Computed values

crystal	system	method	remark	grafting density that minimizes the energy per molecule (candidates 3.41 and 5.11) [molecules/nm²]
OH-terminated α-Al2O3(0001) with a bridging OH density of 15.3 nm⁻²	ordered monolayer of the silanetriol C6H8O3Si (O-H* + R-Si(OH)3 → O-Si(OH)2R* + H2O, R = phenyl)	rev-vdW-DF2	this kind of calculation missed its lab check; the silanes aren't cross-linked	3.41